Formula & Space group & Functional & Result & observed \\
\hline
ScAl3C3 & R3m & r2SCAN+rVV10 & volumetric mass density 3.31 g cm⁻³; signed distance to the hull of all other phases (positive above) 27 meV atom⁻¹; cohesive energy 5.99 eV/atom & - \\
BaFeO3 & C2/c & r2SCAN+U & volumetric mass density 5.92 g cm⁻³; signed distance to the hull of all other phases (positive above) 80 meV atom⁻¹ & BaFeO3 (perovskite type): density = 6.303 g/cm³ (X-ray cell volume) \\
HfTeS & P3m1 & r2SCAN+rVV10 & volumetric mass density 7.05 g cm⁻³; signed distance to the hull of all other phases (positive above) 20 meV atom⁻¹; cohesive energy 5.46 eV/atom & - \\
Ca2MnWO6 & R3 & r2SCAN+U & volumetric mass density 5.58 g cm⁻³; signed distance to the hull of all other phases (positive above) 25 meV atom⁻¹ & - \\
LiMnZnSb2 & I212121 & r2SCAN & volumetric mass density 5.11 g cm⁻³; signed distance to the hull of all other phases (positive above) 141 meV atom⁻¹; cohesive energy 2.50 eV/atom; D(EF) 0.24 per eV per atom & - \\
RhIr2Te3Cl3 & Cmc2_1 & r2SCAN+D4 & volumetric mass density 7.57 g cm⁻³; signed distance to the hull of all other phases (positive above) 40 meV atom⁻¹ & - \\
BaGa2SiS6 & P1 & r2SCAN+rVV10 & volumetric mass density 3.64 g cm⁻³; signed distance to the hull of all other phases (positive above) -18 meV atom⁻¹; cohesive energy 4.40 eV/atom & BaGa2SiS6 (trigonal, R3): density = 3.622 g/cm³ (calculated from lattice parameters, X-ray) \\
half-Heusler LiInSn & - & r2SCAN & volumetric mass density 5.25 g cm⁻³; signed distance to the hull of all other phases (positive above) -51 meV atom⁻¹; cohesive energy 2.70 eV/atom & - \\
LuPb3 & Pm-3m & r2SCAN & volumetric mass density 11.73 g cm⁻³; signed distance to the hull of all other phases (positive above) 34 meV atom⁻¹; D(EF) 0.65 per eV per atom & - \\
LiAlGeN2 & P-3m1 & r2SCAN+rVV10 & volumetric mass density 3.82 g cm⁻³; cohesive energy 4.50 eV/atom & - \\
Rb2Ca2O3(O2)5 & Pm & r2SCAN & volumetric mass density 3.01 g cm⁻³; signed distance to the hull of all other phases (positive above) 48 meV atom⁻¹; cohesive energy 3.56 eV/atom & - \\
Mn2Co4GaAl & P4/mmm & r2SCAN & volumetric mass density 8.06 g cm⁻³; signed distance to the hull of all other phases (positive above) 5 meV atom⁻¹; cohesive energy 4.26 eV/atom; D(EF) 0.52 per eV per atom & - \\